First-principles data

Calculations on a Zn atom (bonded to 4 O at 1.95 to 2.05 Å) (the highest in coupling of 3 such) in amorphous In-Ga-Zn-O (In:Ga:Zn = 1:1:4) (quenched sample no. 5, free of defects) with r2SCAN with semicore states (remark: such values missed their lab check; a learned potential made the glass) yield a ⁶⁷Zn quadrupolar coupling constant C_Q of 18.9 MHz.
Calculations on a Zn atom (bonded to 4 O; 3.75 Å from the defect) at an O vacancy holding one H (charge -1; as H on metal; the missing O was bonded to 4 Zn; nearest metals Zn at 1.6 Å, Zn at 1.7 Å, Zn at 1.7 Å, Zn at 2.2 Å and Zn at 3.5 Å) in amorphous Ga-Zn oxide (Ga:Zn = 1:5) with r2SCAN meta-GGA (remark: such values missed their lab check; a learned potential made the glass; metals trap two of the electrons, and in HSE06 such forms are almost never as stable as charge +1) yield a ⁶⁷Zn quadrupolar coupling constant C_Q of 20.3 MHz and an EFG asymmetry parameter η of 0.46.
With r2SCAN meta-GGA, we obtain for a Zn atom (bonded to 4 O; 3.13 Å from the defect) at an O vacancy holding two H (charge 0; as two H on metals; the missing O was bonded to 1 In and 2 Ga; nearest metals Ga at 2.0 Å, In at 2.1 Å, Ga at 2.5 Å, In at 3.0 Å and Ga at 3.4 Å) in amorphous In-Ga-Zn-O (In:Ga:Zn = 2:3:1) (remark: such values missed their lab check; a learned potential made the glass) a ⁶⁷Zn quadrupolar coupling constant C_Q of 26.7 MHz and an EFG asymmetry parameter η of 0.55.
With HSE06 on r2SCAN geometries, we obtain for a Zn atom (bonded to 4 O; 2.47 Å from the defect) (the lower in coupling of 2 such) at interstitial H (charge -1; as a hydroxyl; nearest metals Zn at 2.4 Å, Zn at 2.5 Å, Zn at 2.5 Å, Zn at 2.6 Å and In at 3.0 Å) in a-InZnO (In:Zn = 2:1) (remark: such values missed their lab check; a learned potential made the glass; it may ionize in a larger cell; metals trap two of the electrons, and in HSE06 such forms are almost never as stable as charge +1) a ⁶⁷Zn quadrupolar coupling constant C_Q of -10.8 MHz.
With HSE06 on r2SCAN geometries, we obtain for a Zn atom (bonded to 4 O; 2.60 Å from the defect) at an O vacancy (charge +2; the missing O was bonded to 4 Zn; nearest metals Zn at 2.2 Å, Zn at 2.5 Å, Zn at 2.6 Å, Ga at 3.3 Å and Ga at 3.6 Å) in amorphous In-Ga-Zn-O (In:Ga:Zn = 1:1:2) (remark: such values missed their lab check; a learned potential made the glass) a ⁶⁷Zn quadrupolar coupling constant C_Q of 28.3 MHz.
Calculations on a Zn atom (bonded to 5 O; to 4 O without the defect; 4.00 Å from the defect) at interstitial H (charge -1; as a hydroxyl; nearest metals Zn at 2.3 Å, Zn at 2.5 Å, In at 2.6 Å, In at 2.6 Å and In at 2.8 Å) in a-InZnO (In:Zn = 1:2) with r2SCAN meta-GGA (remark: such values missed their lab check; a learned potential made the glass; it may ionize in a larger cell; metals trap two of the electrons, and in HSE06 such forms are almost never as stable as charge +1; includes a lasting rearrangement of the glass) yield a ⁶⁷Zn quadrupolar coupling constant C_Q of -14.3 MHz and an EFG asymmetry parameter η of 0.58.
Calculations on a Zn atom (bonded to 5 O; 3.88 Å from the defect) at an O vacancy holding two H (charge 0; as two H on metals; the missing O was bonded to 2 Ga and 1 Zn; nearest metals Zn at 1.7 Å, Ga at 2.3 Å, Ga at 2.3 Å, Zn at 3.4 Å and Ga at 3.4 Å) in a-GaZnO (Ga:Zn = 1:2) with LAK on r2SCAN geometries (remark: such values missed their lab check; a learned potential made the glass; the sign means little, as η is near 1) yield a ⁶⁷Zn quadrupolar coupling constant C_Q of 19.4 MHz.
Calculations on a Zn atom (bonded to 4 O; 2.91 Å from the defect) at interstitial H (charge +1; as a hydroxyl; nearest metals Zn at 2.2 Å, Zn at 2.4 Å, Zn at 2.4 Å, Zn at 2.7 Å and In at 2.7 Å) in a-InZnO (In:Zn = 1:5) with LAK on r2SCAN geometries (remark: such values missed their lab check; a learned potential made the glass; includes a lasting rearrangement of the glass) yield a ⁶⁷Zn quadrupolar coupling constant C_Q of 18.6 MHz.
Calculations on a Zn atom (bonded to 4 O at 1.93 to 2.08 Å) in amorphous In-Ga-Zn-O (In:Ga:Zn = 3:1:1) (quenched sample no. 7, free of defects) with r2SCAN with semicore states (remark: such values missed their lab check; a learned potential made the glass; the sign means little, as η is near 1) yield a ⁶⁷Zn quadrupolar coupling constant C_Q of 14.5 MHz.
With LAK on r2SCAN geometries, we obtain for a Zn atom (bonded to 4 O at 1.99 to 2.02 Å) in amorphous In-Ga-Zn-O (In:Ga:Zn = 2:1:3) (quenched sample no. 7, free of defects) (remark: such values missed their lab check; a learned potential made the glass) a ⁶⁷Zn quadrupolar coupling constant C_Q of 19.2 MHz.
Calculations on a Zn atom (bonded to 4 O; 3.81 Å from the defect) at an O vacancy (charge +2; the missing O was bonded to 3 Ga; nearest metals Ga at 2.0 Å, Ga at 2.2 Å, Ga at 2.2 Å, Ga at 3.1 Å and Ga at 3.6 Å) in a-GaZnO (Ga:Zn = 5:1) with HSE06 on r2SCAN geometries (remark: such values missed their lab check; a learned potential made the glass) yield a ⁶⁷Zn quadrupolar coupling constant C_Q of 46.5 MHz.
Calculations on a Zn atom (bonded to 4 O; 3.53 Å from the defect) at interstitial H (charge +1; as a hydroxyl; nearest metals Zn at 2.3 Å, Zn at 2.4 Å, In at 2.7 Å, Zn at 2.9 Å and Zn at 3.2 Å) in a-InZnO (In:Zn = 1:3) with LAK on r2SCAN geometries (remark: such values missed their lab check; a learned potential made the glass; includes a lasting rearrangement of the glass) yield a ⁶⁷Zn quadrupolar coupling constant C_Q of 19.0 MHz.
With r2SCAN meta-GGA, we obtain for a Zn atom (bonded to 4 O; 2.71 Å from the defect) at an O vacancy with one H 2.2 Å away (charge -1; as H on metal; the missing O was bonded to 1 Ga and 2 Zn; the metals nearest to the vacant site are Zn at 1.6 Å, Ga at 1.7 Å, Zn at 1.7 Å, Zn at 2.7 Å and Zn at 3.3 Å) in amorphous InGaZnO4 (remark: such values missed their lab check; a learned potential made the glass; it may ionize in a larger cell; metals trap two of the electrons, and in HSE06 such forms are almost never as stable as charge +1) a ⁶⁷Zn quadrupolar coupling constant C_Q of 12.7 MHz and an EFG asymmetry parameter η of 0.32.
Calculations on a Zn atom (bonded to 4 O; 3.29 Å from the defect) at an O vacancy holding one H (charge -1; as H on metal; the missing O was bonded to 1 Ga and 3 Zn; nearest metals Zn at 1.7 Å, Ga at 2.1 Å, Zn at 2.5 Å, Zn at 2.8 Å and In at 2.8 Å) in amorphous In-Ga-Zn-O (In:Ga:Zn = 2:1:2) with r2SCAN meta-GGA (remark: such values missed their lab check; a learned potential made the glass; it may ionize in a larger cell; metals trap two of the electrons, and in HSE06 such forms are almost never as stable as charge +1) yield a ⁶⁷Zn quadrupolar coupling constant C_Q of -22.3 MHz and an EFG asymmetry parameter η of 0.48.
Calculations on a Zn atom (bonded to 4 O; 3.96 Å from the defect) at an O vacancy holding one H (charge -1; as H on metal; the missing O was bonded to 2 Ga and 1 Zn; nearest metals Ga at 1.8 Å, Ga at 1.9 Å, Ga at 3.1 Å, Ga at 3.1 Å and Zn at 3.3 Å) in a-GaZnO (Ga:Zn = 2:1) with HSE06 on r2SCAN geometries (remark: such values missed their lab check; a learned potential made the glass; metals trap two of the electrons) yield a ⁶⁷Zn quadrupolar coupling constant C_Q of 11.7 MHz.
Calculations on a Zn atom (bonded to 5 O; 2.48 Å from the defect) at interstitial H (charge -1; as a hydroxyl; nearest metals In at 2.3 Å, Zn at 2.5 Å, In at 2.5 Å, In at 2.7 Å and Zn at 3.0 Å) in amorphous In-Ga-Zn-O (In:Ga:Zn = 5:1:3) with HSE06 on r2SCAN geometries (remark: such values missed their lab check; a learned potential made the glass; metals trap two of the electrons, and in HSE06 such forms are almost never as stable as charge +1; includes a lasting rearrangement of the glass) yield a ⁶⁷Zn quadrupolar coupling constant C_Q of -24.6 MHz.
Calculations on a Zn atom (bonded to 4 O; 3.89 Å from the defect) at interstitial H (charge -1; as H on metal; nearest metals Zn at 1.6 Å, In at 2.0 Å, In at 3.3 Å, In at 3.3 Å and Zn at 3.4 Å) in amorphous In-Ga-Zn-O (In:Ga:Zn = 5:1:6) with HSE06 on r2SCAN geometries (remark: such values missed their lab check; a learned potential made the glass; usually not the lowest form at this charge; the sign means little, as η is near 1) yield a ⁶⁷Zn quadrupolar coupling constant C_Q of -21.9 MHz.
Calculations on a Zn atom (bonded to 4 O at 1.94 to 2.11 Å) in a-InZnO (In:Zn = 1:1) (quenched sample no. 5, free of defects) with LAK on r2SCAN geometries (remark: such values missed their lab check; a learned potential made the glass) yield a ⁶⁷Zn quadrupolar coupling constant C_Q of 19.4 MHz.
With r2SCAN meta-GGA, we obtain for a Zn atom (neighbours O at 1.91, 2.23 and 2.26 Å; H at 1.73 Å; nearest metal Ga at 2.91 Å; 1.73 Å from the defect) at an O vacancy holding two H (charge 0; as two H on metals; the missing O was bonded to 1 In, 1 Ga and 1 Zn; nearest metals Zn at 2.1 Å, Ga at 2.2 Å, In at 2.6 Å, Ga at 2.8 Å and Zn at 3.1 Å) in amorphous In-Ga-Zn oxide (In:Ga:Zn = 1:4:1) (remark: such values missed their lab check; a learned potential made the glass) a ⁶⁷Zn quadrupolar coupling constant C_Q of -34.4 MHz and an EFG asymmetry parameter η of 0.88.
Calculations on a Zn atom (bonded to 4 O; 2.90 Å from the defect) at interstitial H (charge -1; as H on metal; nearest metals Ga at 1.6 Å, Zn at 2.6 Å, Ga at 2.8 Å, Zn at 2.9 Å and In at 3.0 Å) in amorphous In-Ga-Zn-O (In:Ga:Zn = 1:2:1) with HSE06 on r2SCAN geometries (remark: such values missed their lab check; a learned potential made the glass; usually not the lowest form at this charge; includes a lasting rearrangement of the glass) yield a ⁶⁷Zn quadrupolar coupling constant C_Q of 12.3 MHz.
With r2SCAN with semicore states, we obtain for a Zn atom (bonded to 4 O at 1.99 to 2.14 Å) in amorphous In-Ga-Zn oxide (In:Ga:Zn = 1:3:2) (defect-free, quenched sample 8) (remark: such values missed their lab check; a learned potential made the glass) a ⁶⁷Zn quadrupolar coupling constant C_Q of 15.7 MHz.